r2SCAN+rVV10 predicts that a top Al atom (originally bonded to 3 F and 3 O) carrying 2 OH (the surface has 2 F fewer) on fluorinated α-Al2O3(0001), with 10.2 F per nm² (in a rebuilt form of the surface, 1.37 nm² cell) (remark: the surface has many rebuilt forms, and lower ones may exist) has a Bader partial charge on the aluminum atom of 2.61 e, a total Bader charge on the ligands of -1.70 e, an outward displacement of the Al atom of 0.05 Å, a length of the shortest bond between Al and a surface atom of 1.74 Å and a remaining surface coordination of the Al atom, ligands excluded of 4. harmonic transition-state theory on RPBE//rev-vdW-DF2 gives I abstraction by adsorbed Al(N(CH$_{3}$)$_{2}$)2 from CuI* on Al/Cu-terminated η2-CuAl(001) (lattice axes ordered b < c < a), forming Al(N(CH$_{3}$)$_{2}$)2I* and Cu* a log₁₀(k$_{1}$/s⁻¹), forward step, per site with θ = 1 for each adsorbed reactant, T = 200 °C of 3.3, a log₁₀(k$_{1}$/s⁻¹), forward step, per site with θ = 1 for each adsorbed reactant, T = 300 °C of 4.9, a log₁₀(k$_{1}$/s⁻¹), forward step, per site with θ = 1 for each adsorbed reactant, T = 400 °C of 6.0 and a log10(k$_{rev}$/s⁻¹) at 300 °C, per site at unit coverages of 8.5. harmonic transition-state theory on r2SCAN+rVV10//rev-vdW-DF2 gives CH$_{3}$CH(CH$_{3}$)OH* dissociation to CH$_{3}$CH(CH$_{2}$)OH* + H* on N(CH$_{3}$)$_{2}$/Mo(110) with 4.5 N(CH$_{3}$)$_{2}$ species/nm² (simulation cell of 1.12 nm² in the surface plane) (remark: the same calculation in rev-vdW-DF2 missed its lab check on clean surfaces' barriers; the layer rearranges into a higher form than its reference, and a lower one may exist; may be too fast, as any rise to the separated fragments isn't counted) a log10 of the forward rate constant in s⁻¹ at 200 °C of 2.7, a log10 of the forward rate constant in s⁻¹ at 300 °C of 4.1, a log10 of the forward rate constant in s⁻¹ at 400 °C of 5.0 and a base-10 logarithm of the reaction probability per incident gas molecule at 300 °C, if not blocked by the layer of -8.8. DFT-r2SCAN predicts that a Hf substitutional on W in tungsten carbide (WC) [P$\bar{6}$m2, hexagonal] (remark: not checked against measurements; may not be converged with the cell's size) has a dissolution energy of Hf with elemental bulk Hf and W as reference states of 0.74 eV. DFT-HSE06 gives a defect pair of a C substitutional on O and a Mg substitutional on Hf in m-hafnium oxide (charge 0, spin 1, on the O site with 3 Hf at a mean 2.08 Å, about C1 symmetry, nucleus: Hf with 6 O at 2.03 to 2.28 Å and 1 C at 2.47 Å, 2.47 Å from the atom with the most spin) (remark: the ground state is unsure; the isotropic part lacks core polarization) a ¹⁷⁷Hf Fermi contact hyperfine interaction of 49.3 MHz and a ¹⁷⁷Hf anisotropic hyperfine parameter b (A∥ = a + 2b) of 4.76 MHz. r2SCAN-D4//ωB97X-D3(BJ) predicts that the gas-phase ion-pair formation e⁻ + Si(GeH3)(NMe2)3 → Si(GeH3)(NMe2)2⁻ + NMe2⁺ (rearranged) + e⁻ (remark: not checked against measurements) has a thermochemical threshold at 0 K of 8.37 eV. optB88-vdW//rev-vdW-DF2 predicts that the dissociation of adsorbed CH$_{2}$OH into adsorbed HCHO and adsorbed H on the Si-terminated (021) surface of ZrSi$_{2}$ (c < a < b setting) (remark: not checked against measurements) has a reaction energy with each species adsorbed separately of -0.46 eV. RPBE gives Mg transport along the Σ11 (113)/[1$\bar{1}$0] symmetric tilt grain boundary in face-centred cubic Cu (remark: the same calculation in r2SCAN missed its lab check) a Q along [1$\bar{1}$0] (formation + migration) of 1.17 eV, a Q along [33$\bar{2}$] (formation + migration) of 1.47 eV, an activation energy in the easiest direction minus the bulk value of -0.37 eV and a segregation-corrected activation energy difference, Q$_{gb}$ + E$_{seg}$ − Q$_{bulk}$ (easiest direction) of -0.58 eV. r2SCAN on HSE06 geometries predicts that a defect pair of a Sr substitutional on Zr and an O vacancy in monoclinic zirconia (charge -1, spin 1/2, on the O site with 3 Zr at a mean 2.09 Å, about C1 symmetry, nucleus: O with 3 Zr at 2.07 to 2.15 Å, 2.15 Å from the atom with the most spin) (remark: the sign means little, as η is near 1) has an eQV_zz/h at the ¹⁷O nucleus of 0.87 MHz. DFT-HSE06 gives a Bi substitutional on Sb in orthorhombic antimony selenide (substitutional on Wyckoff letter c (multiplicity 4), selenium coordination number 6, mean neighbour distance 2.95 Å) a nearest-neighbor Bi-Se distance (charge state +2) of 2.77 Å and an off-centre displacement of the Bi atom at charge +2 of 0.51 Å. rev-vdW-DF2 gives an ordered monolayer of the thiol C18H38S (R-SH → RS* + ½ H2, R = octadecyl) on bare θ-TaN(0001), ending in Ta (4.48 molecules per nm², 1 per cell) (remark: this kind of calculation missed its lab check; such changes were mostly too negative) a work function shift relative to the uncoated surface of -1.96 eV. rev-vdW-DF2 gives atomic O on the Si-terminated C49-TiSi2(021) surface (axes a < c < b, the most weakly bound atom of an adsorbed layer of 4.9 O atoms/nm² (4 per cell), with the others left on the surface, most stable site) (remark: the real surface would probably be partly covered by its own adatoms) a lowest of three vibrational eigenfrequencies with only the O atom free to move of 355 1/cm, a vibrational wavenumber of O in the frozen host (intermediate mode of three) of 404 1/cm and a wavenumber ν̃ of the highest of three localised oxygen vibrations in a static lattice of 529 1/cm. G₀W₀@r2SCAN + r2SCAN+rVV10 relaxation energies predicts that Sb on Mg's site in Mg3CdTe4 [P-43m] (an ordered alloy) (remark: spin-orbit coupling matters here, and is left out; a charge may not be stable; the host's gap may be too narrow; not converged with the cell's size; not checked against measurements) has an E(2+/1+) - E$_{VBM}$ of 0.48 eV. DFT-r2SCAN gives an In atom (bonded to 6 O; to 5 O without the defect; 2.45 Å from the defect) at interstitial H (charge +1; as a hydroxyl; nearest metals Ga at 2.3 Å, Ga at 2.4 Å, In at 2.5 Å, Ga at 3.0 Å and In at 3.0 Å) in amorphous indium gallium oxide with an atomic In:Ga ratio of 1:2 (remark: not checked against measurements; a learned potential made the glass; without the cell's charged background, about 0.2 eV higher per unit of positive charge; with the core hole its sign may differ) an initial-state indium 1s core-electron binding energy minus its mean value in the film without defects of 0.24 eV and an initial-state indium 1s core-electron binding energy minus that of the same atom without the defect of 0.23 eV. DFT-r2SCAN gives a freestanding [0001]-oriented nanowire, 0.61 nm in diameter, of vanadium disilicide (VSi$_{2}$) [P6$_{2}$22, hexagonal] (15 atoms per unit cell, composition V$_{5}$Si$_{10}$) a N$_{broken}$/N$_{bulk}$ for bonds no longer than 2.99 Å in the ideal cut of 41 % and a fraction of atoms with CN < CN_bulk in the ideal bulk-truncated structure of 93 %. r2SCAN on HSE06 geometries predicts that Si on La's site next to a vacancy of O in hexagonal La2O3 [P-3m1] (charge 0, spin 1/2, on the O site with 4 La at a mean 2.39 Å, about Cs symmetry, nucleus: La with 6 O at 2.38 to 2.76 Å, with the most spin, mean of 2 alike) (remark: hardly checked against measurements for such a metal; this charge is never the stable one; the orbital term is left out, and may be large; the isotropic part lacks core polarization) has an A$_{iso}$(¹³⁹La) of 131 MHz and an anisotropic HF constant b of ¹³⁹La (defined by A∥ = a + 2b) of 16.3 MHz.